First-principles data

## bare Ru(0001) slab, reaction Hf(NEtMe)4 → C12H31HfN4* + H* (by C-H scission; Hf(NEtMe)4 = tetrakis(ethylmethylamido)hafnium) at a full inhibitor layer of butylphosphonic acid (bound by BuPO3H2 → PC4H10O3* + ½ H2; 5.7 per nm²), less one molecule per cell,, slab cell with a surface area of 1.57 nm²
optB88-vdW//r²SCAN+rVV10 results
remark: not checked against measurements; from a constrained structure, not a true saddle; the reference layer relaxed to a lower form
ETS − E(separated reactants): 2.84 eV
activation barrier from the adsorbed state: 3.79 eV
ΔETS = ETS(with inhibitor) − ETS(without inhibitor), best site on each surface: 5.47 eV

## amorphous SiO2 with 4.1 OH per nm², reaction O-H* + MoOF4 → O-MoOF3* + HF at a full inhibitor layer of acetic acid (bound by AcOH + OH* → C2H3O2* + H2O; 3.4 per nm²), less one molecule per cell,, 1.45 nm² cell
ωB97M-V//r²SCAN+rVV10 results
remark: not checked against measurements; one patch of a glass that a learned potential made; the slab has a lower form
ETS − E(separated reactants): 0.15 eV
activation barrier from the adsorbed state: 1.21 eV
ΔETS = ETS(with inhibitor) − ETS(without inhibitor), best site on each surface: 0.58 eV
reaction energy to the adsorbed products, relative to the separated reactants: -0.74 eV
energy of the separated products relative to the separated reactants: -0.04 eV